Simulation summary

According to r2SCAN, BaLuTa2N5 (space group P4/mmm) has a net moment of 0.0 μB/atom. According to PBE, Sc7Ni6Sb7 (space group R3) has a net moment of 0.0 μB/atom. According to r²SCAN+rVV10, RbCoO2 (space group Cmcm) has a net moment of 0.0 μB/atom. According to r²SCAN+rVV10, Cu4SiS4 (space group P-43m) has a net moment of 0.0 μB/atom. According to r2SCAN, Ni3Te4 (space group C2/m) has a net moment of 0.0 μB/atom. At the r²SCAN+rVV10 level, ordered SrBr0.5Cl1.5 (space group Pn-3m) shows a net moment of 0.0 μB/atom. According to PBE, Zr2Pd2In (space group P42/mnm) has a net moment of 0.0 μB/atom. According to r²SCAN+U, Cs2KCo2O5 (space group Cm) (remark: the magnetic order is undecided) has a net moment of 0.1 μB/atom. At the PBE level, KRhSe2 (space group R-3m) shows a net moment of 0.0 μB/atom. According to r2SCAN, LiMn2Sb2 (space group P-4m2) has a net moment of 1.8 μB/atom. According to PBE, HoCrN3 (space group C2/c) (remark: 4f moments left out) has a net moment of 0.0 μB/atom. According to r2SCAN, Th2PaO6 (space group Immm) has a net moment of 0.0 μB/atom.